crystal; space group; case; method; remark; calculated band gap [eV]; observed
monoclinic InCdCsTe3; C2/c; -; HSE06+D3; it relaxed far from the starting structure; 2.17; band gap = 1.78 eV (direct)
orthorhombic Cs2Sb; Pnma; -; HSE06; -; 0.70; -
rutile-type CoF2; -; -; r2SCANh; -; 3.72; -
scheelite-type SrMoO4; I41/a; on the r2SCAN structure; r2SCAN with spin-orbit coupling; -; 4.16; -
orthorhombic InSmBa2Se5; Cmc2_1; -; revPBE; 4f levels left out; 1.22; -
rhombohedral OsCa3LiO6; R-3c; -; vdW-DF-cx; -; 0.70; -
3R-AlCuO2; -; -; r2SCAN0; -; 4.60; -
monoclinic Ba6SbB3S12; P2_1/c; -; HSEsol; -; 3.25; -
Ge; -; -; HSE06; -; 0.73; -
α-Sr3P2O8; R-3m; -; r2SCAN+D4; -; 6.52; -
tetragonal Cd12Ge17B8O58; P-4; -; r2SCAN0; -; 5.10; Cd12Ge17B8O58 (phase not stated): band gap = 4.27 eV (powder)
orthorhombic W2BiEuO9; Pnma; geometry optimized with r2SCAN; PBE0; -; 3.59; -